Formula	Space group	Case	Method	Remark	Result
monoclinic HfO2	-	nearest-neighbor Vac_O–Sr_Hf pair, oxygen site having 3 hafnium neighbours, mean distance 2.08 Å, excess of spin-up over spin-down worth 0 μB at charge +2 and 1 μB at charge +1, charge +2 relaxed to a metastable form	DD-r²SCAN	may be a broken-symmetry spin state; one charge is never the lowest (negative U); such values missed their lab check	reorganisation energy λ for q = +1, starting at the q = +2 equilibrium geometry 1.52 eV
4H-SiC	P63mc	Sc on Si's site next to interstitial C, on the quasi-cubic site of Si, net spin 0 μB at charge -1 and 1 μB at charge -2	DD-r²SCAN	such values missed their lab check	reorganisation energy λ for q = -1, starting at the q = -2 equilibrium geometry 0.49 eV; Huang–Rhys factor in charge state -1, starting from the geometry of charge state -2 8.3; 1D effective phonon energy ħΩ, charge -1, -1/-2 CCD 53 meV; reorganisation energy λ for q = -2, starting at the q = -1 equilibrium geometry 0.46 eV; Huang–Rhys factor in charge state -2, starting from the geometry of charge state -1 8.1; 1D effective phonon energy ħΩ, charge -2, -1/-2 CCD 50 meV
rutile TiO2	P42/mnm	Cu on Ti's site, net spin 1 μB at charge -2 and 0 μB at charge -3	r²SCAN	depends on the cell's size; such values missed their lab check	reorganisation energy λ for q = -2, starting at the q = -3 equilibrium geometry 0.62 eV; Huang–Rhys factor in charge state -2, starting from the geometry of charge state -3 11; 1D effective phonon energy ħΩ, charge -2, -2/-3 CCD 43 meV; reorganisation energy λ for q = -3, starting at the q = -2 equilibrium geometry 0.60 eV; Huang–Rhys factor in charge state -3, starting from the geometry of charge state -2 11; 1D effective phonon energy ħΩ, charge -3, -2/-3 CCD 39 meV
AlN	-	point defect Pt_Al, total magnetization (μB): 1 for q = +2, 2 for q = +1	DD-r²SCAN	such values missed their lab check	reorganisation energy λ for q = +2, starting at the q = +1 equilibrium geometry 0.64 eV; Huang–Rhys factor in charge state +2, starting from the geometry of charge state +1 12; 1D effective phonon energy ħΩ, charge +2, +2/+1 CCD 44 meV; reorganisation energy λ for q = +1, starting at the q = +2 equilibrium geometry 0.70 eV; Huang–Rhys factor in charge state +1, starting from the geometry of charge state +2 13; 1D effective phonon energy ħΩ, charge +1, +2/+1 CCD 46 meV